{"compound": "elementary step CH3CN* + O* → CH2CN* + OH* on Mo(110)", "method": "optB88-vdW//rev-vdW-DF2", "remark": "the same calculation in rev-vdW-DF2 missed its lab check", "activation energy Ea (reference: reactants adsorbed separately) [eV]": 1.96}
{"compound": "elementary step CH2CO* + O* → CHCO* + OH* on Ru(10-11)", "method": "optB88-vdW//rev-vdW-DF2", "remark": "the same calculation in rev-vdW-DF2 missed its lab check", "activation energy Ea (reference: reactants adsorbed separately) [eV]": 1.51}
{"compound": "the reaction CH2CH* + O* → C2H2* + OH* on Ir(111)", "method": "rev-vdW-DF2", "remark": "this method missed its lab check", "activation energy Ea (reference: reactants adsorbed separately) [eV]": 1.28}
{"compound": "reaction ScCl3* + H* → ScCl2* + HCl* on Al/Sc-terminated Al3Sc(111) precovered with 10.3 H per nm²", "system": "slab cell with a surface area of 1.16 nm²", "method": "optB88-vdW//rev-vdW-DF2", "remark": "the same calculation in rev-vdW-DF2 missed its lab check on clean surfaces' barriers; the barrier may be far too high, as the path may not begin at the reactant's lowest pose; the layer rearranges into a higher form than its reference, and a lower one may exist; the saddle is mainly another motion than the bond's breaking", "activation energy Ea (reference: reactants adsorbed separately) [eV]": 2.65}
{"compound": "elementary step H2O* + F* → HF* + OH* on Cu(111)", "method": "RPBE//rev-vdW-DF2", "remark": "a lower minimum lies just before the saddle; the top lies below the separated reactants or products", "activation energy Ea (reference: reactants adsorbed separately) [eV]": 0.19}
{"compound": "elementary step *WO2Cl2 + *BH2 → *WO2Cl + *BH2Cl on the W(110) surface", "method": "RPBE//rev-vdW-DF2", "remark": "a pose with a barely broken bond is lower; an earlier saddle may be higher", "activation energy Ea (reference: reactants adsorbed separately) [eV]": 0.51}
{"compound": "conversion of the adsorbates Al(N(CH3)2)3 and CuCl into the adsorbates Al(N(CH3)2)3Cl and Cu on θ-CuAl2(001) terminated by aluminum", "method": "optB88-vdW//rev-vdW-DF2", "remark": "the same calculation in rev-vdW-DF2 missed its lab check; the surface itself rearranges", "activation energy Ea (reference: reactants adsorbed separately) [eV]": 0.77}
{"compound": "elementary step CH2C(O)CHC(CH2)O* + O* → CH2C(O)CHC(CH)O* + OH* on Rh(211)", "method": "RPBE//rev-vdW-DF2", "activation energy Ea (reference: reactants adsorbed separately) [eV]": 1.52}
{"compound": "Rh(CH2CHCH2)(CO)2 + H → Rh(CO)2 + CH3CHCH2 reaction with all species adsorbed on Al/Rh-terminated RhAl(110)", "method": "rev-vdW-DF2", "remark": "this method missed its lab check; the saddle is only one stage's, and another may be higher; DFT didn't follow the whole path", "activation energy Ea (reference: reactants adsorbed separately) [eV]": 0.76}
{"compound": "reaction TiCpN* + H* → TiN* + CpH* on N/Ti-terminated TiN(100)", "method": "rev-vdW-DF2", "remark": "this method missed its lab check; only an estimate, as no saddle converged", "activation energy Ea (reference: reactants adsorbed separately) [eV]": 1.83}
{"compound": "the reaction MoOCl4* + Si* → MoOCl3* + SiCl* on Si-terminated tetragonal MoSi2(112)", "method": "RPBE//rev-vdW-DF2", "remark": "the surface itself rearranges", "activation energy Ea (reference: reactants adsorbed separately) [eV]": 0.80}
{"compound": "reaction Ni(acac)2* + H* → Ni(acac)* + Hacac* on Ni/Si-terminated NiSi(111) precovered with 2.6 H per nm²", "system": "1.54 nm² cell, Hacac: acetylacetone (enol), acac: acetylacetonate", "method": "r2SCAN+rVV10//rev-vdW-DF2", "remark": "the same calculation in rev-vdW-DF2 missed its lab check on clean surfaces' barriers; the layer rearranges into a higher form than its reference, and a lower one may exist; only an estimate, as no saddle converged", "activation energy Ea (reference: reactants adsorbed separately) [eV]": 1.51}
{"compound": "TiHF3(a) + H(a) → TiF3(a) + H2(a) on Al3Ti(110) (Al-terminated)", "method": "optB88-vdW//rev-vdW-DF2", "remark": "the same calculation in rev-vdW-DF2 missed its lab check; the saddle is only one stage's, and another may be higher; DFT didn't follow the whole path", "activation energy Ea (reference: reactants adsorbed separately) [eV]": 0.88}
{"compound": "TaF2_ad + H_ad → TaF_ad + HF_ad on TaN(10-11) (ε phase, N-terminated)", "method": "optB88-vdW//rev-vdW-DF2", "remark": "the same calculation in rev-vdW-DF2 missed its lab check; freeing the products takes more than this barrier; only an estimate, as no saddle converged; a reactant or product has no intact minimum", "activation energy Ea (reference: reactants adsorbed separately) [eV]": 2.85}
{"compound": "the reaction CH3CH(CH)NC(CH3)NCH(CH3)CH3* + O* → CH3CH(CH)NC(CH3)NCH(CH2)CH3* + OH* on Co(0001)", "method": "RPBE//rev-vdW-DF2", "activation energy Ea (reference: reactants adsorbed separately) [eV]": 1.53}
{"compound": "reaction Ir(acac)* + H* → Ir* + Hacac* on Al/Ir-terminated IrAl(110)", "system": "Hacac: acetylacetone (enol), acac: acetylacetonate", "method": "RPBE//rev-vdW-DF2", "activation energy Ea (reference: reactants adsorbed separately) [eV]": 1.57}
{"compound": "H* + W(CH3)2* → CH4* + W(CH3)* on Si-terminated tetragonal WSi2(112)", "method": "r2SCAN+rVV10//rev-vdW-DF2", "remark": "the same calculation in rev-vdW-DF2 missed its lab check; a much lower path may exist", "activation energy Ea (reference: reactants adsorbed separately) [eV]": 1.46}
{"compound": "reaction NiCl2* + SiI3* → NiCl* + SiClI3* on Ni-terminated δ-Ni2Si(100) (axes b < a < c)", "method": "rev-vdW-DF2", "remark": "this method missed its lab check; the path may rise further; only an estimate, as no saddle converged; further bonds break past the saddle; the top lies below the separated reactants or products", "activation energy Ea (reference: reactants adsorbed separately) [eV]": 1.03}